r2SCAN+D3(BJ) gives Mg₂Sc₃AlO₈ (space group No. 166) an average ε∞ of 3.549, a long-wavelength index of refraction (isotropic average) of 1.884 and a birefringence (ne − no) of -0.054.
r2SCAN predicts that Cs₂Li₂PtO₄ (space group No. 12) (remark: doubtful) has an average ε∞ of 4.776 and a long-wavelength index of refraction (isotropic average) of 2.185.
PBEsol gives GeHfO₃ (space group No. 160) an average ε∞ of 4.928, an isotropic average of the lattice thermal conductivity tensor at 300 K of 7.968 W/m-K, a κL perpendicular to c at 300 K of 8.707 W/m-K, a c-axis lattice thermal conductivity at 300 K of 6.490 W/m-K, a Tr(κL)/3 at 300 K with zero isotopic mass variance of 8.046 W/m-K and a long-wavelength index of refraction (isotropic average) of 2.220.
r2SCAN gives K₂CdThTe₄ (space group No. 10) an average ε∞ of 6.371 and a long-wavelength index of refraction (isotropic average) of 2.524.
N12 predicts that Fr2NaGaCl3F3 (space group Fmm2) has an average ε∞ of 2.527 and a long-wavelength index of refraction (isotropic average) of 1.590.
LDA gives Sr₂PBr (space group No. 141) (remark: doubtful) an average ε∞ of 6.819 and a long-wavelength index of refraction (isotropic average) of 2.611.
PBEsol gives Li₂Zn₂AsP (space group No. 8) (+1.2% [100] uniaxial strain) (remark: doubtful) an average ε∞ of 12.69 and a long-wavelength index of refraction (isotropic average) of 3.563.
PBEsol gives Cs₂KLa₃TeSe₅ (space group No. 8) an average ε∞ of 5.597 and a long-wavelength index of refraction (isotropic average) of 2.366.